First-principles data

According to r²SCAN+rVV10, the etch step (*AsH)(*F)GaF2 → the surface without it + GaF3(g) (GaF3 leaving; once the site has reacted with 3 HF) on bare GaAs(110) (1.35 nm² cell) (remark: it's only for a move to another site; the saddle may be that of another motion) has a Δμz per cell (TS − initial surface, z pointing out of the surface) of -0.08 e Å. According to r²SCAN+rVV10, the etch step (*O)3Si(OH) + HF(g) + NH3(g) → (*O)3SiF + H2O(g) + NH3(g) (HF replacing OH, with NH3 as the proton's relay) on amorphous SiO2 with 2.1 OSiMe3 and 2.1 OH per nm² (at the Si that starts bonded to O at 1.60, O at 1.61, O at 1.62 and O at 1.65 Å, whose 1.62 Å bond breaks, 1.45 nm² cell) (remark: one patch of a glass that a learned potential made; one site of one small amorphous model) has an outward dipole difference per cell, μ_final − μ_initial, between the surfaces after and before the step, with any gaseous product desorbed of 0.15 e Å. At the r²SCAN+rVV10 level, the etch step (*Si)2Si(OH)2 + H2O(g) + H2O(g) → (*Si)Si(OH)3 + *SiH + H2O(g) (H2O breaking the Si-Si back bond, with a second H2O as the proton's relay; once the site has reacted with 1 H2O) on H-terminated Si₀.₅Ge₀.₅(100)-(2×1) with one H per dimer atom (reacting Si initially bonded to two O (1.64, 1.65 Å) and two Si (2.36, 2.36 Å), breaking the 2.36 Å bond, cell area 1.22 nm²) (remark: one random arrangement of the alloy) shows a Δμz per cell (TS − initial surface, z pointing out of the surface) of 0.26 e Å and an outward dipole difference per cell, μ_final − μ_initial, between the surfaces after and before the step, with any gaseous product desorbed of -0.09 e Å. According to r²SCAN+rVV10, the etch step (*Si)2SiF2 + Br2(g) → (*Si)SiBrF2 + *SiBr (Br2 breaking the Si-Si back bond; once the site has reacted with 1 F2) on Si(111) surface with each topmost Si atom bonded to one F atom (in-plane cell area of 1.15 nm²) (remark: an adsorbed atom starts beneath the surface; other bonds change too) has a shift in the cell's outward dipole moment in the adsorbed-product state, referenced to the surface before the step of 0.09 e Å. According to r²SCAN+rVV10, the reaction SiH4(g) → SiH3* + H* (dissociative adsorption) at the two atoms of one dimer (bare As and bare As) on bare AlAs(001)-c(4×4)β (the dimer sits at the centre of its block, 1.28 nm² lateral cell) has a change in the supercell dipole moment along the outward surface normal from the pre-reaction surface to the TS of 0.13 e Å, a Hirshfeld partial charge of the reacting Si at the TS of 0.23 e and a Hirshfeld partial charge of the reacting H at the TS of -0.09 e. According to r²SCAN+rVV10, the reaction O-H* + BCl3 → O-BCl2* + HCl (first ligand exchange) on hydroxylated monoclinic HfO₂(1̄11), with 2.3 terminal OH, 2.3 bridging OH and 2.3 H₂O per nm² (simulation cell of area 1.31 nm²) (remark: other bonds change too) has a change in the supercell dipole moment along the outward surface normal from the pre-reaction surface to the TS of -0.69 e Å. At the r²SCAN+rVV10 level, the reaction N-AlMe(OiPr)* + N2H4 → N-Al(OiPr)(NHNH2)* + CH4 (co-reactant's ligand exchange; following N-H* + AlMe2(OiPr) → N-AlMe(OiPr)* + CH4; the grafted Al is bonded to one N and two NH2 of the surface) on (0001)-oriented beta-Si₃N₄ with surface concentrations of 6.0 NH₂/nm2 and 6.0 NH/nm2 (simulation cell of area 1.50 nm²) shows a μ_after − μ_before for the surface in this step (per cell, outward component, without any gaseous product) of 0.26 e Å. At the r²SCAN+rVV10 level, the etch step (*Ge)2(*GeH)Ge(OH) + HF(g) + HF(g) → (*Ge)2GeF(OH) + *GeH2 + HF(g) (HF breaking the Ge-Ge dimer bond, with a second HF as the proton's relay) on Ge(100)-(2×1) fully covered by OH–Ge–Ge–H dimers, all oriented the same way within the row (at the Ge coordinated before reaction to one O (1.80 Å) and three Ge (2.44, 2.45, 2.51 Å), the 2.51 Å bond breaking, 1.28 nm² cell) shows an outward dipole difference per cell, μ_final − μ_initial, between the surfaces after and before the step, with any gaseous product desorbed of -0.04 e Å.